Calculated properties

Tc incorporated on the Hf sublattice in monoclinic HfO2 (charge +2, spin 1/2, about C1 symmetry, nucleus: O with 1 Tc at 1.99 Å and 3 Hf at 2.21 to 2.33 Å, 1.99 Å from the atom with the most spin) was studied in HSE06, where its a$_{iso}$(¹⁷O) equals -0.95 MHz, its axial component of the ¹⁷O hyperfine tensor, (A∥ − A$_{iso}$)/2 equals -6.35 MHz, its ¹⁷O C$_Q$ equals -5.10 MHz, its quadrupole asymmetry parameter equals 0.51, its Voronoi spin population of the atom equals 0.021 electrons and its PAW-sphere p spin population of the atom equals 0.008 electrons.
Within r2SCAN, gallium at the commensurate interface between Cu(111) and the Ta-terminated (0001) surface of trigonal Ta$_2$N (1 solute per 0.72 nm², 13:9 surface unit cell match, twist angle 13.9°, Ta$_2$N strain -1.2% and -1.2%) (remark: not checked against measurements; an idealized interface, with no sites tried inside the Ta2N; the conductor would break within itself first) is found to have a ΔE$_{seg}$ (free surface) for a solute moving from a bulk Cu substitutional site onto the Ta$_2$N fracture surface, negative if bound of -0.18 eV.
Within rev-vdW-DF2, an ordered monolayer of the thiol C6H5F9S (R-SH → RS* + ½ H2, R = 1H,1H,2H,2H-perfluorohexyl) on bare Rh(111) (2.68 molecules per nm², 1 per cell) (remark: this kind of calculation missed its lab check; such changes were mostly too negative) is found to have an overlayer-induced change in work function ΔW of -0.31 eV.
Within HISS, C on O's site with added H near the interface of amorphous SiO2 on amorphous InGaZnO4 (2.2 Å into the amorphous InGaZnO4 from interface 2) (remark: one site in one model; a metastable level in HSE06; the glass itself may hold the carrier; includes a wider rearrangement of the stack; the same calculation in HSE06 missed its lab check) is found to have an ε(+2/+1) − E$_{VBM}$, a-InGaZnO$_4$ of 2.68 eV.
Within rev-vdW-DF2, the reaction NiCl2(g) + 1/4 Si2H6(g) → Ni(s) + 1/2 SiCl4(g) + 3/4 H2(g) (remark: this method missed its lab check, putting depositions too far uphill) is found to have a reaction energy without zero-point or thermal corrections of -3.03 eV, a free energy of reaction, ΔG$_r$, at 200 °C and a partial pressure of 1 bar for each gas of -2.75 eV, a free energy of reaction, ΔG$_r$, at 300 °C and a partial pressure of 1 bar for each gas of -2.69 eV and a free energy of reaction, ΔG$_r$, at 400 °C and a partial pressure of 1 bar for each gas of -2.62 eV.
a suspended 6-cation-layer-thick TiO$_2$ membrane cut parallel to the (101) plane of anatase (I41/amd) (2 × 1 lateral supercell, no passivation, La_Ti ×1 and F_O ×1 per 39 Å² cell, dopants in the mid-slab layers) was studied in r2SCAN+rVV10 (remark: not checked against measurements), where its average bond-vector distortion on doping, cation layer 1 from the surface, two-face average equals 0.04 angstrom, its average bond-vector distortion on doping, cation layer 2 from the surface, two-face average equals 0.10 angstrom and its average bond-vector distortion on doping, cation layer 3 from the surface, two-face average equals 0.23 angstrom.
S on C's site at the perfect screw dislocation in SiC [F-43m] (Burgers vector 1/2⟨110⟩, line along ⟨110⟩, core structure: glide set, reconstructed with a double period, one defect per 12.3 Å of line) was studied in HSE06 on r2SCAN geometries (remark: not checked against measurements), where its lowest-formation-energy charge state in the dislocation core, E$_F$ at midgap equals 2 e, its most stable charge state in the bulk with the Fermi level at mid-gap equals 2 e, its ε(+2/+1) − E$_{VBM}$,bulk at the core equals 1.49 eV and its ε(+1/0) − E$_{VBM}$,bulk at the core equals 1.91 eV.
One impact of a neutral 50 eV Ar atom on α-quartz SiO2(0001) with 9.7 geminal silanols per nm², after 9.7 exchanges per nm² of OH for F (incident along the normal, aimed at a point 0.1 Å from the highest Si atom, on a line that passes 0.91 Å from F 1.3 Å above the top and 0.10 Å from Si at the top, slab at 0 K) was studied in r2SCAN molecular dynamics (remark: not checked against measurements; one trajectory, not a mean), where its number of original slab bonds still broken between the remaining atoms after relaxation equals 2 and its number of new bonds in the slab between the atoms that remain, after relaxing equals 4.
Those unreacted N-H bonds that were held in place (21 per cell) around the step N-Hf(NH2)(NMe2)2* + NH3 → N-Hf(NH2)2(NMe2)* + HNMe2 (earlier: Hf(NMe2)4 binds at N-H and loses NMe2 as HNMe2, then NH3 replaces the grafted group's NMe2 with NH2, releasing HNMe2) on (0001)-oriented β-Si$_3$N$_4$ with 6.0 NH$_2$ and 6.0 NH surface species per nm² (cell area 1.5 nm²) was studied in finite-field PBEsol (remark: not checked against measurements; another conformer than in r2SCAN+rVV10; each bond is taken as a local mode), where its total IR intensity of their stretching modes before the reaction step (electric field normal to the surface) equals 165 km/mol.
the reaction CoH(PF3)4* → Co(PF3)4* + H* on Co/Si-terminated CoSi(100) precovered with 2.6 N(CH3)2 per nm² (1.56 nm² cell) was studied in optB88-vdW//rev-vdW-DF2 (remark: the same calculation in rev-vdW-DF2 missed its lab check on clean surfaces' barriers), where its E$_{TS}$ − E(gas-phase reactant) equals -0.47 eV.
polar orthorhombic (Pca21) Hf0.5Zr0.5O2 with Sr on 6.25% of the cation sites and Nb on 12.5% of the cation sites (stress-free, one quasi-random Hf13Zr13Nb4Sr2O64 cell, uniform polarization reversal with the polar and spacer layers swapping roles) was studied in r2SCAN+rVV10, where its average displacement of the anions with respect to the cations equals 0.542 angstrom and its Z* of an anion averaged over its travel equals -1.99 e.
Within r2SCAN+rVV10, tetragonal SrTiO$_3$(001) with SrO termination, initially bare, after exchange of 7.4 O/nm², each for 2 F (1.21 nm² surface cell) (remark: a rebuilt layer, which a real surface needn't reach) is found to have a valence-band maximum (VBM) of the upper half-slab on the absolute vacuum scale of -6.50 eV and a lowest unoccupied state in the upper half of the slab, referenced to the vacuum level of -3.90 eV.
Within G0W0@ωB97X-D3(BJ)//ωB97X-D3(BJ), gaseous ZrCpMe2 (name: (cyclopentadienyl)dimethylzirconium) (remark: not checked against measurements) is found to have an ionization energy of occupied level 7, counted from the highest, degenerate levels grouped of 13.5 eV, an ionization energy of occupied level 8, counted from the highest, degenerate levels grouped of 14.0 eV, an ionization energy of occupied level 9, counted from the highest, degenerate levels grouped of 17.7 eV, an ionization energy of occupied level 10, counted from the highest, degenerate levels grouped of 18.2 eV, an ionization energy of occupied level 11, counted from the highest, degenerate levels grouped of 20.9 eV and an ionization energy of occupied level 12, counted from the highest, degenerate levels grouped of 22.7 eV.
Mg$_{\mathrm{B}}$–C$_{\mathrm{N}}$ in c-boron nitride (charge -1, spin 1/2, about C3v symmetry, nucleus: N with 4 B at 1.55 to 1.58 Å, 2.6 Å from the atom with the most spin, mean of 6 alike) was studied in HSE06 (remark: the sign means little, as η is near 1), where its ¹⁴N nuclear quadrupole coupling constant equals 0.19 MHz and its quadrupole asymmetry parameter equals 1.
Within PBEsol on r2SCAN geometries, Fe$_{\mathrm{Zr}}$ in ZrN (zirconium mononitride) [Fm-3m, No. 225] (remark: not checked against measurements) is found to have a dissolution energy of Fe with elemental bulk Fe and Zr as reference states of 4.14 eV.
Within r2SCAN+rVV10, antipolar o-ZrO$_2$ (Pbca) doped with 6.25 cat.% Ta and with N on 3.12% of the anion sites (cell and ions relaxed to zero stress, single Zr$_{30}$Ta$_2$O$_{62}$N$_2$ SQS cell) (remark: not checked against measurements) is found to have a relative energy with respect to the ferroelectric Pca2_1 phase of -11.4 meV per formula unit.